First-principles data

Formula & Space group & Case & Method & Result \\
\hline
ZnCd8Be7Si16As32 & I-4 & (102) surface & DFT-r2SCAN & surface energy σ 0.75 J/m^2 \\
Ba3Ir2Zn7 & I4/mmm & - & DFT-r2SCAN & elongation of the equilibrium morphology 1; Wulff shape flatness 1.88; dominant facet family's share of the equilibrium crystal shape (ECS) area 48 %; weighted surface energy γ̄ (Wulff shape) 0.60 J/m^2; energy of formation for a particle 5 nanometres in size -0.172 eV per atom; equilibrium morphology sphericity 0.84 \\